Simulation summary

According to LDA, rutile TiO₂ with 2 Al_Ti and 1 V_O per 8-f.u. cell (lowest arrangement found, (110) film strained 50% of the way to the lattice of MoO2, space group Cm) (remark: not checked against measurements; the film keeps a shear from its dopants' order) has a strain applied to the film plane via the basal-plane lattice parameter (tension positive) of 3.45 % and an in-plane misfit strain from the c lattice constant (tensile positive) of -2.89 %.